With DFT-r2SCAN, we obtain for TaNi7As2 (space group I4/mmm) a permittivity at 633 nm (ε1) of -5.2 and a permittivity at 633 nm (ε2) of 26.
With DFT-r2SCAN, we obtain for Y2Au3ZnAl4 intermetallic (space group P-4m2, #115) a permittivity at 633 nm (ε1) of -3.5 and a permittivity at 633 nm (ε2) of 9.2.
Calculations on NiGa2Al6 intermetallic (space group P-62m, #189) with DFT-r2SCAN yield a permittivity at 633 nm (ε1) of -18 and a permittivity at 633 nm (ε2) of 45.
Calculations on BaAu4In2Al intermetallic (space group R-3m, #166) with DFT-r2SCAN yield a permittivity at 633 nm (ε1) of -6.5 and a permittivity at 633 nm (ε2) of 22.